Simulation summary

parallel bilayer of CdI₂-type ZnBr₂ on ZrSe₂, strained to a common lattice, AbC AbC stacked, atomic planes listed from the bottom, A/B/C for anions, layers strained to share one in-plane unit cell / optB86b-vdW (remark: not checked against measurements; sensitive to the choice of valence shells) / interlayer spacing between the facing atomic planes: 3.123 Å
bilayer of GaSe-type Ga2SeTe (Te-Ga-Ga-Se from the bottom) on SnSe2 in AbC AbbA stacking, atomic planes listed from the bottom, A/B/C for anions, layers strained to share one in-plane unit cell / LDA (remark: not checked against measurements; rough, as the gap is nearly or fully closed) / interlayer spacing between the facing atomic planes: 2.987 Å / electrostatic potential step (vacuum above minus below): 117.3 mV / interlayer shear mode of rigid layers: 18.3 cm-1 / interlayer breathing mode of rigid layers: 25.9 cm-1
bilayer of WSiGeN4 (N-Si-N-W-N-Ge-N from the bottom) on WSiGeN4 (N-Ge-N-W-N-Si-N from the bottom) in AbBcBbA BaAcAaB stacking, bottom-up stacking notation, uppercase anions / rev-vdW-DF2 (remark: not checked against measurements) / interlayer spacing between the facing atomic planes: 2.856 Å / interlayer shear mode of rigid layers: 21.2 cm-1 / interlayer breathing mode of rigid layers: 27.2 cm-1
bilayer of H-WSTe (Te-W-S from the bottom) on H-WSTe (S-W-Te from the bottom) in AbA BaB stacking, bottom-up stacking notation, uppercase anions / rev-vdW-DF2 (remark: not checked against measurements; sensitive to the choice of valence shells) / interlayer spacing between the facing atomic planes: 3.481 Å
a bilayer of α-In2Se3-type Ga2Te3 (fourfold side down) on α-In2Se3-type Ga2Te3 (fourfold side up) in AcBbA AcCbA stacking, sites lettered from the bottom, anions in capitals / LDA (remark: not checked against measurements; rough, as the gap is nearly or fully closed; a layer's own planes slip at some shifts, so it may keep its form only by symmetry) / interlayer spacing between the facing atomic planes: 4.168 Å
P-stacked heterobilayer of GaSe-structured AlSe over SnS₂ with the AbC AbbA stacking sequence, atomic planes listed from the bottom, A/B/C for anions, layers strained to share one in-plane unit cell / optB86b-vdW (remark: not checked against measurements; sensitive to the choice of valence shells) / interlayer spacing between the facing atomic planes: 3.072 Å
SnSSe (S-Sn-Se from the top) on PtSe₂ in the AbC AbC stacking, atomic planes listed from the bottom, A/B/C for anions, layers strained to share one in-plane unit cell / rev-vdW-DF2 (remark: not checked against measurements; sensitive to the choice of valence shells) / interlayer spacing between the facing atomic planes: 2.845 Å
a bilayer of GaSe-type Ga2SSe (S-Ga-Ga-Se from the bottom) on H-MoTe2 in AbA BccB stacking, sites lettered from the bottom, anions in capitals, strained to a common lattice / optB86b-vdW (remark: not checked against measurements; sensitive to the choice of valence shells) / interlayer spacing between the facing atomic planes: 3.257 Å
a bilayer of SnSSe (S-Sn-Se from the bottom) on ZrSe2 in AbC AcB stacking, sites lettered from the bottom, anions in capitals, strained to a common lattice / LDA (remark: not checked against measurements; rough, as the gap is nearly or fully closed) / interlayer spacing between the facing atomic planes: 2.781 Å / electrostatic potential step (vacuum above minus below): 315.8 mV / interlayer shear mode of rigid layers: 18.7 cm-1 / interlayer breathing mode of rigid layers: 35.4 cm-1
bilayer of boron phosphide on WSSe (Se-W-S from the bottom) in AbA Bc stacking, atomic planes listed from the bottom, A/B/C for anions, layers strained to share one in-plane unit cell / r²SCAN+rVV10 (remark: not checked against measurements) / interlayer spacing between the facing atomic planes: 3.378 Å / electrostatic potential step (vacuum above minus below): -582.3 mV / interlayer shear mode of rigid layers: 27.2 cm-1 / interlayer breathing mode of rigid layers: 54.4 cm-1 / electron transfer from the lower layer to the upper: -6.25 ×10¹² cm⁻²
a bilayer of SnSSe (S-Sn-Se from the bottom) on SnSSe (Se-Sn-S from the bottom) in AcB CaB stacking, sites lettered from the bottom, anions in capitals / r²SCAN+rVV10 (remark: not checked against measurements) / interlayer spacing between the facing atomic planes: 3.001 Å / electrostatic potential step (vacuum above minus below): -18.6 mV / interlayer shear mode of rigid layers: 17.9 cm-1 / interlayer breathing mode of rigid layers: 28.8 cm-1 / mean electrostatic potential at the upper layer's atoms minus the lower's: -20.4 mV / electron transfer from the lower layer to the upper: 0.69 ×10¹² cm⁻²
bilayer of ZrSSe (Se-Zr-S from the bottom) on ZrSSe (S-Zr-Se from the bottom) in AbC AbC stacking, bottom-up stacking notation, uppercase anions / r²SCAN+rVV10 (remark: not checked against measurements) / interlayer spacing between the facing atomic planes: 3.082 Å / interlayer shear mode of rigid layers: 19.1 cm-1 / interlayer breathing mode of rigid layers: 34.9 cm-1
a parallel bilayer of CaI2 in AbC AbC stacking, sites lettered from the bottom, anions in capitals / r²SCAN+rVV10 / interlayer spacing between the facing atomic planes: 3.460 Å / interlayer shear mode of rigid layers: 12.6 cm-1 / interlayer breathing mode of rigid layers: 24.0 cm-1
antiparallel bilayer of GaSe-type GaTe in AbbA BaaB stacking, bottom-up stacking notation, uppercase anions / LDA (remark: not checked against measurements) / interlayer spacing between the facing atomic planes: 3.333 Å / interlayer shear mode of rigid layers: 13.0 cm-1 / interlayer breathing mode of rigid layers: 23.1 cm-1
a parallel bilayer of GaS in AbbA BccB stacking, under a vertical pressure of 4 GPa, sites lettered from the bottom, anions in capitals / r²SCAN+rVV10 (remark: not checked against measurements) / interlayer spacing between the facing atomic planes: 2.768 Å / electrostatic potential step (vacuum above minus below): -28.4 mV / interlayer shear mode of rigid layers: 28.3 cm-1 / interlayer breathing mode of rigid layers: 53.3 cm-1 / mean electrostatic potential at the upper layer's atoms minus the lower's: -28.3 mV / electron transfer from the lower layer to the upper: 1.52 ×10¹² cm⁻²
bilayer of GaSe-type GaInS2 (S-Ga-In-S from the bottom) on ZrS2 in AbC AccA stacking, atomic planes listed from the bottom, A/B/C for anions, layers strained to share one in-plane unit cell / LDA (remark: not checked against measurements) / interlayer spacing between the facing atomic planes: 2.876 Å / electrostatic potential step (vacuum above minus below): -369.3 mV / interlayer shear mode of rigid layers: 18.4 cm-1 / interlayer breathing mode of rigid layers: 37.4 cm-1